Simulation summary

YAl2S3 (space group P-3m1) was studied in HSE06, where its C33 equals 144.2 GPa, its C44 equals 64.31 GPa, its Poisson's ratio (Voigt–Reuss–Hill average) equals 0.223, its aggregate compressional wave velocity VP equals 6.618 km/s, its polycrystalline transverse sound velocity equals 3.953 km/s and its Debye temperature ΘD from the average sound velocity equals 500.0 K.
Within HSE06, the titanium nickel silicide TiNi2Si2 (space group I4/mmm, No. 139) is found to have a C33 of 307.4 GPa, a C44 of 74.76 GPa, a Poisson's ratio (Voigt–Reuss–Hill average) of 0.351, an aggregate compressional wave velocity VP of 6.726 km/s, a polycrystalline transverse sound velocity of 3.220 km/s and a Debye temperature ΘD from the average sound velocity of 463.0 K.
CsLiS (space group P-6m2) was studied in PBEsol, where its C33 equals 52.96 GPa, its C44 equals 13.72 GPa, its Poisson's ratio (Voigt–Reuss–Hill average) equals 0.247, its aggregate compressional wave velocity VP equals 3.658 km/s, its polycrystalline transverse sound velocity equals 2.121 km/s and its Debye temperature ΘD from the average sound velocity equals 235.0 K.
Within PBEsol, the barium gold aluminum germanide BaAuAl2Ge (space group I4mm, No. 107) is found to have a C33 of 108.5 GPa, a C44 of 53.02 GPa, a free-carrier plasma energy averaged over all directions of 3.769 eV, a Drude ħω_p (ab-plane component) of 4.304 eV, an intraband plasma energy for polarisation parallel to the c axis of 2.358 eV and a ⟨ρλ⟩ (orientational average) of 22.99 10⁻¹⁶ Ω m².
the hafnium gallium silicide Hf2GaSi3 (space group R-3m, No. 166) was studied in PBEsol, where its C33 equals 184.3 GPa, its C44 equals 27.35 GPa, its free-carrier plasma energy averaged over all directions equals 5.300 eV, its Drude ħω_p (ab-plane component) equals 5.581 eV, its intraband plasma energy for polarisation parallel to the c axis equals 4.687 eV and its ⟨ρλ⟩ (orientational average) equals 11.09 10⁻¹⁶ Ω m².
LaYCN2O2 (space group P3m1, No. 156) was studied in HISS+SOC, where its C33 equals 222.3 GPa, its C44 equals 16.13 GPa, its Poisson's ratio (Voigt–Reuss–Hill average) equals 0.381, its aggregate compressional wave velocity VP equals 5.873 km/s, its polycrystalline transverse sound velocity equals 2.573 km/s and its Debye temperature ΘD from the average sound velocity equals 349.6 K.
CsAuH3 (space group I4/mmm) was studied in optPBE-vdW, where its C33 equals 24.40 GPa, its C44 equals 7.77 GPa, its Poisson's ratio (Voigt–Reuss–Hill average) equals 0.260, its aggregate compressional wave velocity VP equals 2.050 km/s, its polycrystalline transverse sound velocity equals 1.167 km/s and its Debye temperature ΘD from the average sound velocity equals 144.1 K.
Within HSE03, YRu2GeAs (space group I4mm, No. 107) is found to have a C33 of 248.8 GPa, a C44 of 72.57 GPa, a Poisson's ratio (Voigt–Reuss–Hill average) of 0.269, an aggregate compressional wave velocity VP of 5.654 km/s, a polycrystalline transverse sound velocity of 3.179 km/s and a Debye temperature ΘD from the average sound velocity of 406.9 K.
Within PBEsol, dolomite-type SrMgC2O6 is found to have a C33 of 92.77 GPa, a C44 of 31.48 GPa, a Poisson's ratio (Voigt–Reuss–Hill average) of 0.315, an aggregate compressional wave velocity VP of 6.368 km/s, a polycrystalline transverse sound velocity of 3.307 km/s and a Debye temperature ΘD from the average sound velocity of 489.2 K.
Within PBEsol, Y2IrNiB2N2 (space group P-4m2, No. 115) is found to have a C33 of 418.7 GPa, a C44 of 108.5 GPa, a Poisson's ratio (Voigt–Reuss–Hill average) of 0.277, an aggregate compressional wave velocity VP of 6.554 km/s, a polycrystalline transverse sound velocity of 3.642 km/s and a Debye temperature ΘD from the average sound velocity of 530.1 K.
Within PBE0, Ba2HgTe2F2 (space group P-4m2, No. 115) is found to have a C33 of 45.90 GPa, a C44 of 23.67 GPa, a Poisson's ratio (Voigt–Reuss–Hill average) of 0.290, an aggregate compressional wave velocity VP of 3.236 km/s, a polycrystalline transverse sound velocity of 1.758 km/s and a Debye temperature ΘD from the average sound velocity of 191.2 K.
Ga3AlP2Bi2 (space group P3m1) was studied in PBEsol, where its C33 equals 114.8 GPa, its C44 equals 21.89 GPa, its Poisson's ratio (Voigt–Reuss–Hill average) equals 0.306, its aggregate compressional wave velocity VP equals 3.921 km/s, its polycrystalline transverse sound velocity equals 2.073 km/s and its Debye temperature ΘD from the average sound velocity equals 234.5 K.
the lanthanum yttrium oxide La2YO3 (space group P-3m1, No. 164) was studied in GAM, where its C33 equals 157.6 GPa, its C44 equals 75.27 GPa, its Poisson's ratio (Voigt–Reuss–Hill average) equals 0.245, its aggregate compressional wave velocity VP equals 5.328 km/s, its polycrystalline transverse sound velocity equals 3.095 km/s and its Debye temperature ΘD from the average sound velocity equals 399.7 K.
Within PBEsol, Sc4Cu4O4SSe3 (space group P4mm, No. 99) is found to have a C33 of 140.5 GPa, a C44 of 18.00 GPa, a Poisson's ratio (Voigt–Reuss–Hill average) of 0.342, an aggregate compressional wave velocity VP of 5.177 km/s, a polycrystalline transverse sound velocity of 2.537 km/s and a Debye temperature ΘD from the average sound velocity of 351.4 K.
the hafnium zirconium tungsten nitride HfZr3W4N4 (space group I4mm, No. 107) was studied in PBEsol, where its C33 equals 528.0 GPa, its C44 equals 134.2 GPa, its Poisson's ratio (Voigt–Reuss–Hill average) equals 0.264, its aggregate compressional wave velocity VP equals 6.135 km/s, its polycrystalline transverse sound velocity equals 3.477 km/s and its Debye temperature ΘD from the average sound velocity equals 486.7 K.
Within PBEsol+D3(BJ), the zinc aluminum selenide Zn2Al2Se5 (space group P-3m1, No. 164) is found to have a C33 of 80.87 GPa, a C44 of 16.78 GPa and a Poisson's ratio (Voigt–Reuss–Hill average) of 0.295.
Within LDA, the barium titanium nitride BaTiN2 (space group P4/nmm, No. 129) is found to have a C33 of 156.5 GPa, a C44 of 36.30 GPa, a Poisson's ratio (Voigt–Reuss–Hill average) of 0.317, an aggregate compressional wave velocity VP of 5.776 km/s, a polycrystalline transverse sound velocity of 2.989 km/s and a Debye temperature ΘD from the average sound velocity of 401.5 K.
Within LDA, LaAsO3 (space group R3m, No. 160) is found to have a C33 of 23.23 GPa, a C44 of 13.46 GPa, a Poisson's ratio (Voigt–Reuss–Hill average) of 0.382, an aggregate compressional wave velocity VP of 3.728 km/s, a polycrystalline transverse sound velocity of 1.627 km/s and a Debye temperature ΘD from the average sound velocity of 205.4 K.
Mg6Ir2Cu intermetallic (space group P-3m1, No. 164) was studied in PBEsol, where its C33 equals 166.8 GPa, its C44 equals 21.22 GPa, its Poisson's ratio (Voigt–Reuss–Hill average) equals 0.348, its aggregate compressional wave velocity VP equals 4.343 km/s, its polycrystalline transverse sound velocity equals 2.096 km/s and its Debye temperature ΘD from the average sound velocity equals 276.3 K.
Ta2CrCo3 intermetallic (space group R-3m, No. 166) was studied in HSE06, where its C33 equals 505.0 GPa, its C44 equals 112.4 GPa, its max. Γ phonon freq. (computed cell) equals 364.6 cm⁻¹, its Poisson's ratio (Voigt–Reuss–Hill average) equals 0.287, its aggregate compressional wave velocity VP equals 5.899 km/s and its polycrystalline transverse sound velocity equals 3.223 km/s.
Zr4GaSi (space group I422) was studied in HSE06, where its C33 equals 240.9 GPa, its C44 equals 99.89 GPa, its Poisson's ratio (Voigt–Reuss–Hill average) equals 0.223, its aggregate compressional wave velocity VP equals 5.995 km/s, its polycrystalline transverse sound velocity equals 3.582 km/s and its Debye temperature ΘD from the average sound velocity equals 436.1 K.
Hf2CSe (space group R3m, No. 160) was studied in PBEsol, where its C33 equals 335.5 GPa, its C44 equals 145.4 GPa, its free-carrier plasma energy averaged over all directions equals 2.248 eV, its Drude ħω_p (ab-plane component) equals 2.367 eV, its intraband plasma energy for polarisation parallel to the c axis equals 1.989 eV and its ⟨ρλ⟩ (orientational average) equals 48.16 10⁻¹⁶ Ω m².
Ti2PtS3Se3 (space group P3m1, No. 156) was studied in rVV10, where its C33 equals 37.36 GPa, its C44 equals 12.89 GPa and its Poisson's ratio (Voigt–Reuss–Hill average) equals 0.260.
cadmium silicon arsenide (space group P-4m2, No. 115) was studied in r2SCAN, where its C33 equals 112.9 GPa, its C44 equals 39.18 GPa, its Poisson's ratio (Voigt–Reuss–Hill average) equals 0.302, its aggregate compressional wave velocity VP equals 4.636 km/s, its polycrystalline transverse sound velocity equals 2.468 km/s and its Debye temperature ΘD from the average sound velocity equals 284.3 K.
Within PBEsol, the mercury bismuth phosphide HgBiP (space group P3m1, No. 156) is found to have a C33 of 50.05 GPa, a C44 of 17.92 GPa, a Poisson's ratio (Voigt–Reuss–Hill average) of 0.309, an aggregate compressional wave velocity VP of 2.574 km/s, a polycrystalline transverse sound velocity of 1.352 km/s and a Debye temperature ΘD from the average sound velocity of 154.4 K.
Within PBEsol, CsZnSbCl6 (space group P312) is found to have a C33 of 18.02 GPa, a C44 of 6.03 GPa, a Poisson's ratio (Voigt–Reuss–Hill average) of 0.356, an aggregate compressional wave velocity VP of 2.793 km/s, a polycrystalline transverse sound velocity of 1.322 km/s and a Debye temperature ΘD from the average sound velocity of 138.5 K.
Within PBEsol, the cadmium tin sulfide Cd2SnS4 (space group I-42m, No. 121) is found to have a C33 of 39.55 GPa, a C44 of 21.81 GPa, a max. Γ phonon freq. (computed cell) of 341.4 cm⁻¹, a Poisson's ratio (Voigt–Reuss–Hill average) of 0.293, an aggregate compressional wave velocity VP of 3.213 km/s and a polycrystalline transverse sound velocity of 1.738 km/s.
Within PBEsol, HfNbAg (space group P4/nmm) is found to have a C33 of 206.9 GPa, a C44 of 60.82 GPa, a Poisson's ratio (Voigt–Reuss–Hill average) of 0.325, an aggregate compressional wave velocity VP of 4.411 km/s, a polycrystalline transverse sound velocity of 2.245 km/s and a Debye temperature ΘD from the average sound velocity of 284.0 K.
Ag2AlBSe4 (space group I-4, No. 82) was studied in r2SCAN, where its C33 equals 79.60 GPa, its C44 equals 15.49 GPa, its Poisson's ratio (Voigt–Reuss–Hill average) equals 0.381, its aggregate compressional wave velocity VP equals 4.122 km/s, its polycrystalline transverse sound velocity equals 1.809 km/s and its Debye temperature ΘD from the average sound velocity equals 217.5 K.
Within PBEsol, the strontium indium phosphide SrIn2P2 (space group R-3m, No. 166) is found to have a C33 of 103.3 GPa, a C44 of 33.02 GPa, a Poisson's ratio (Voigt–Reuss–Hill average) of 0.240, an aggregate compressional wave velocity VP of 4.594 km/s, a polycrystalline transverse sound velocity of 2.686 km/s and a Debye temperature ΘD from the average sound velocity of 300.4 K.
the scandium copper aluminum oxide ScCu3Al2O6 (space group P-3m1, No. 164) was studied in PBEsol, where its C33 equals 510.5 GPa, its C44 equals 30.52 GPa, its Poisson's ratio (Voigt–Reuss–Hill average) equals 0.329, its aggregate compressional wave velocity VP equals 7.130 km/s, its polycrystalline transverse sound velocity equals 3.602 km/s and its Debye temperature ΘD from the average sound velocity equals 544.3 K.
Within r2SCAN, the scandium aluminum nitride Sc2AlN3 (space group P-3m1, No. 164) is found to have a C33 of 504.9 GPa, a C44 of 149.7 GPa, a Poisson's ratio (Voigt–Reuss–Hill average) of 0.217, an aggregate compressional wave velocity VP of 10.19 km/s, a polycrystalline transverse sound velocity of 6.127 km/s and a Debye temperature ΘD from the average sound velocity of 924.6 K.